Simulation summary

crystal & case & functional & remark & ¹⁷O C_Q magnitude (mean of 8 sites) [MHz] & ¹⁷O NMR quadrupolar coupling magnitude abs(C_Q), lowest of 8 sites [MHz] & maximum absolute nuclear quadrupole coupling constant C_Q of oxygen-17 among 8 sites [MHz] & standard deviation (1σ) of the magnitude of the ¹⁷O quadrupolar coupling constant C_Q over 8 sites [MHz] \\
\hline
amorphous Ga-Zn mixed oxide with a molar Ga-to-Zn ratio of 2:1 & hydroxyl's O at an O vacancy holding two H (charge +2) & HSE06 on r²SCAN geometries & such values missed their lab check; a learned potential made the glass; some sites include a lasting rearrangement of the glass & 6.14 & 4.66 & 7.94 & 1.09 \\